Computed values

compound  symmetry  case  theory  remark  result
TiSi2  Fddd  free-standing 0.56 nm diameter [001] nanowire, with a the shortest axis and c the longest, 15 atoms per repeat, as Ti5Si10  RPBE on rescaled r²SCAN geometries  this method missed its lab check on elements' work functions; partly reconstructed from the ideal cut; counted from a Fermi level inside its gap  workfunction ϕ 4.11 eV
Ta(cyclo[CCHCHCHCH])Cp adsorbed on Si-terminated TaSi2(10-12)  -  -  optB88-vdW//rev-vdW-DF2  the same calculation in rev-vdW-DF2 missed its lab check  energy of formation from Ta(s), CH4(g) and H2(g) 9.34 eV
a-Si3N4 with 4.3 NH2/nm² and 4.3 NH/nm²  -  reaction N-H* + HfCpCl3 → N-Hf(C5H5)Cl2* + HCl (HfCpCl3 = trichloro(cyclopentadienyl)hafnium) at a full inhibitor layer of acetic acid (bound by AcOH + NH2* → C2H3O2* + NH3; 4.3 per nm²), less one molecule per cell,, 1.16 nm² cell, gas at 10 Pa  transition-state theory on HSE06-D3(BJ)//r²SCAN+rVV10  not checked against measurements; its edge-sharing tetrahedra may be unusually reactive; one patch of a glass that a learned potential made; the slab has a lower form; with estimated vibrations  log10 of the net rate per site in s⁻¹ at 150 °C, ignoring competing reactions -9.3; log10 of the net rate per site in s⁻¹ at 250 °C, ignoring competing reactions -5.8; log10 of the net rate per site in s⁻¹ at 350 °C, ignoring competing reactions -5.3
cassiterite (tin dioxide)  -  Hf incorporated on the Sn sublattice (Hf_Sn), charge 0, atom: O with 2 Sn at 2.05 to 2.07 Å and 1 Hf at 2.08 Å, 2.1 Å from the defect  PBEsol ΔSCF on r²SCAN geometries  such values missed their lab check  O 1s core-level binding energy shift from the defect-free crystal -0.13 eV
F on O's site in amorphous In-Ga-Zn oxide (In:Ga:Zn = 2:1:2)  -  at an O site originally bonded to Zn at 2.01 Å, In at 2.08 Å, In at 2.19 Å, In at 2.24 Å, Fermi level at the conduction band minimum, against ½F2 and ½O2  r²SCAN  a learned potential made the glass; not checked against measurements; one site in one model; the ion has left its site, so it's more like an interstitial near a neutral vacancy  formation energy of the defect in the -1 charge state 0.80 eV
amorphous In-Ga-Zn oxide (In:Ga:Zn = 2:2:1)  -  Zn atom (neighbours O at 1.93, 2.02, 2.10, 2.10 and 2.21 Å; nearest metal Zn at 2.67 Å), defect-free, quenched sample 4  LAK ΔSCF on r²SCAN geometries  not checked against measurements; a learned potential made the glass  Zn 2p core-level binding energy shift relative to the Zn average in the defect-free film -0.06 eV
aqueous oxidation of the Ge-Ge bond of Ge(SiH3)2(OH)-GeH3 (a cluster model of SiGe) by peracetic acid  -  3 further explicit waters, etchant at 1 mol/L, one-step oxidation  r²SCAN-D4/SMD//B3LYP-D4  this method missed its lab check; B3LYP-D4 and ωB97M-V disagree, so the saddle may be misplaced; ωB97M-V's barriers for Ge and SiGe are far above those from measured etch rates  ΔG‡(25 °C, largest rise from reactants or any earlier minimum) 74.4 kJ mol⁻¹; log₁₀(k_TST/s⁻¹) per bond (25 °C, [etchant] = 1 M) -0.2
superlattice of alternating rutile TiO2 and ZrO2 layers in the (110) orientation  -  2 and 1 cation planes in turn, stress-free, space group P-1  DD-PBE0 on r²SCAN+rVV10 geometries  not checked against measurements; the rutile cell can't hold a distortion that may lower it  computed band gap 3.7 eV
melt-quenched amorphous InGaZnO4 (quench rate 3 K/ps)  -  Ga atom (bonded to 5 O; 3.91 Å from the defect) at an O vacancy holding one H (charge +1; as H on metal; the missing O was bonded to 1 In, 1 Ga and 2 Zn; nearest metals Ga at 1.9 Å, Zn at 2.1 Å, Zn at 2.5 Å, In at 2.6 Å and Ga at 3.5 Å)  r²SCAN  not checked against measurements; a learned potential made the glass; without the cell's charged background, about 0.2 eV higher per unit of positive charge; with the core hole its sign may differ  Ga 1s XPS binding energy shift (initial-state approximation) referenced to the mean of all Ga sites in the defect-free film -0.45 eV; initial-state Ga 1s core-level binding energy shift relative to the same atom in the defect-free structure 0.15 eV
bilayer of a-HfO2 on top of a-InGaZn4O7  -  O vacancy with 2 N in place of 2 O beside it (charge 0; 1.1 Å into the amorphous InGaZn4O7 from the interface; nearest its centre are Zn at 1.2 Å, N at 1.6 Å and N at 1.9 Å) in a stack  PBEsol on HSE06 geometries  atoms' shifts narrowly missed their lab check; one small model of the interface; includes a wider rearrangement of the stack  initial-state contribution to the defect-induced O 1s binding-energy shift of an atom 2.9 Å from the defect's center -0.12 eV; defect-induced ΔEB(Zn 2p) (initial state, one atom 3.0 Å from the defect center, lower of 2 distinct values there) -0.18 eV; defect-induced ΔEB(Zn 2p) (initial state, one atom 3.0 Å from the defect center, higher of 2 distinct values there) -0.02 eV; initial-state contribution to the defect-induced O 1s binding-energy shift of an atom 3.0 Å from the defect's center -0.74 eV; initial-state contribution to the defect-induced Zn 2p binding-energy shift of an atom 3.3 Å from the defect's center 0.33 eV; initial-state contribution to the defect-induced Zn 2p binding-energy shift of an atom 3.4 Å from the defect's center -0.25 eV
bare NiAl(110) slab  -  reaction [C6H6N]* + HfCl4 → Cl* + [C6H6N]HfCl3 at a full inhibitor layer of aniline (bound by aniline → C6H6N* + ½ H2; 4.3 per nm²), 0.92 nm² cell  rev-vdW-DF2//r²SCAN+rVV10  not checked against measurements  reaction energy between isolated reactants and isolated products 0.61 eV
gaseous Ti(OEt)3  -  name: triethoxotitanium  ωB97X-D3(BJ)  -  E_ZPE 5.757 eV